K₂AuBr₂Cl₂ [Fmmm] / r2SCAN+rVV10 / electron effective mass along b: 0.81 m_0 / electron effective mass along c: 0.93 m_0
NaTl₅Cl₆ [C2/m] / r2SCAN+rVV10 / electron effective mass me* at 3° from c: 0.39 m_0 / electron effective mass along b: 0.45 m_0 / electron effective mass at 3° from the normal to the bc plane: 0.49 m_0
C2H5LiS [P21/c] / r2SCAN+rVV10 / electron mass 4° off the [10−1] direction: 0.77 m_0 / electron mass 7° off the [101] direction: 1.0 m_0 / electron effective mass along b: 1.2 m_0
ZrMo₂O₈ [P-31c] / r2SCAN+rVV10 / mn* parallel to the (001) plane: 0.72 m_0 / electron effective mass along c: 5.9 m_0
Au(O₂)F₄ [P-1] / r2SCAN+rVV10 / electron mass 5° off the [01−1] direction: 1.2 m_0 / effective mass of electrons at an angle of 19° to the crystallographic a axis: 2.1 m_0 / electron mass 25° off the [1−1−1] direction: 18 m_0
ordered Rb₀.₅Na₀.₅TlCl₄ [I-4] / r2SCAN+rVV10 / mn* parallel to the (001) plane: 0.59 m_0 / electron effective mass along c: 0.79 m_0
TlAgSeCl6 [P312] / r2SCAN+rVV10 / mn* parallel to the (001) plane: 1.6 m_0 / electron effective mass along c: 0.94 m_0
Zn₂(O₂)F₄ [Cm] / r2SCAN+rVV10 / electron effective mass me* along the a direction: 2.9 m_0 / electron effective mass along b: 6.4 m_0
Cs2Er2PuS6 [C2/m] / r2SCAN+rVV10 / electron effective mass me* along the a direction: 19 m_0 / electron effective mass along b: 44 m_0
ordered Hf₀.₅Ti₀.₅IrSb [Pm] / DFT (r2SCAN) / electron mass 4° off the ab-plane normal: 0.61 m_0 / electron effective mass along b: 0.92 m_0 / effective mass of electrons at an angle of 4° to the crystallographic a axis: 0.96 m_0
KAg₃Te₂ [C2/m] / r2SCAN+rVV10 / electron mass 6° off the ab-plane normal: 0.11 m_0 / effective mass of electrons at an angle of 6° to the crystallographic a axis: 0.23 m_0 / electron effective mass along b: 0.25 m_0
Na₂Hg₂IrO₆ [C2/m] / DFT (r2SCAN) / electron effective mass me* at 16° from c: 8.4 m_0 / electron effective mass along b: 12 m_0 / electron effective mass at 16° from the normal to the bc plane: 31 m_0
Na5RuO5 [C2/m] / DFT (r2SCAN) / electron effective mass along b: 0.11 m_0 / electron mass 27° off the ab-plane normal: 6.6 m_0
CsSnBrCl₂ [I4/mcm] / r2SCAN+rVV10 / mn* parallel to the (001) plane: 1.2 m_0 / electron effective mass along c: 0.064 m_0
YAgSn₂Se₄ [P2/m] / r2SCAN+rVV10 / electron effective mass along b: 0.20 m_0 / electron mass 14° off the [101] direction: 0.75 m_0 / electron mass 12° off the [10−1] direction: 3.0 m_0
KWCl₆ [C2/c] / r2SCAN+U+rVV10 / electron effective mass along b: 4.0 m_0 / electron mass 11° off the [101] direction: 11 m_0 / electron mass 10° off the [10−1] direction: 31 m_0
GdHoCu₂O₂S₂ [P4mm] / DFT (r2SCAN) / mn* parallel to the (001) plane: 0.32 m_0 / electron effective mass along c: 0.58 m_0
C₁₄H₁₃CoNO₇ [P-1] / r2SCAN+rVV10 / effective mass of electrons at an angle of 3° to the crystallographic a axis: 1.2 m_0 / conduction-band effective mass at 3° to the b direction: 8.7 m_0
NaRaPS₄ [P2₁/m] / r2SCAN+rVV10 / electron effective mass along b: 0.59 m_0 / electron mass 19° off the [10−1] direction: 0.69 m_0 / electron mass 4° off the [101] direction: 3.5 m_0
CsBaF₃ [C2/c] / DFT (r2SCAN) / electron effective mass along [10−1]: 0.47 m_0 / electron effective mass along b: 0.51 m_0 / electron effective mass along [101]: 0.57 m_0
MnSe₂O₅ [C2/c] / r2SCAN+U / electron effective mass along b: 5.1 m_0 / electron effective mass me* at 25° from c: 5.7 m_0 / electron effective mass at 25° from the normal to the bc plane: 11 m_0
SrCoPuO₆ [P-31c] / r2SCAN+U / mn* parallel to the (001) plane: 6.7 m_0 / electron effective mass along c: 21 m_0
Cs₃Bi₂NpSe₆ [C2/m] / r2SCAN+rVV10 / effective mass of electrons at an angle of 5° to the crystallographic a axis: 0.42 m_0 / electron effective mass along b: 0.49 m_0 / electron mass 5° off the ab-plane normal: 4.6 m_0
CsAgCrCl₆ [C2] / r2SCAN+U+rVV10 / electron effective mass along b: 5.4 m_0
K₂TiPoS₂ [Cmcm] / r2SCAN+rVV10 / electron effective mass along c: 0.33 m_0 / electron effective mass me* along the a direction: 5.3 m_0 / electron effective mass along b: 10 m_0
FeSeCl₇ [P1] / r2SCAN+U+rVV10 / electron mass 17° off the [110] direction: 8.9 m_0 / electron effective mass at 27° from the normal to the bc plane: 12 m_0 / electron mass 10° off the [1−11] direction: 17 m_0
Rb₃K₂TlCl₆ [C2/m] / r2SCAN+rVV10 / electron effective mass along b: 0.48 m_0 / electron effective mass along c: 0.72 m_0 / electron effective mass m* parallel to the reciprocal axis a*: 16 m_0
VSb3(PO4)6 [R3] / r2SCAN+U / mn* parallel to the (001) plane: 0.81 m_0 / electron effective mass along c: 0.77 m_0
Na2Ca3Si6O16 [P-1] / DFT (r2SCAN) / electron mass 17° off the [111] direction: 0.51 m_0 / effective mass of electrons at an angle of 19° to the crystallographic a axis: 0.54 m_0 / electron effective mass me* at 21° from c: 0.56 m_0
RaSnF4 [P4/nmm] / r2SCAN+rVV10 / mn* parallel to the (001) plane: 0.44 m_0 / electron effective mass along c: 21 m_0
MgZn₂TeO₆ [C2/c] / DFT (r2SCAN) / electron mass 2° off the [10−1] direction: 0.31 m_0 / electron effective mass along b: 0.34 m_0 / electron mass 29° off the ab-plane normal: 0.35 m_0
C₈H₂₄AsInSi₂ [P-1] / r2SCAN+rVV10 / electron mass 20° off the [1−10] direction: 0.51 m_0 / electron mass 17° off the [101] direction: 0.53 m_0 / electron mass 10° off the [01−1] direction: 0.62 m_0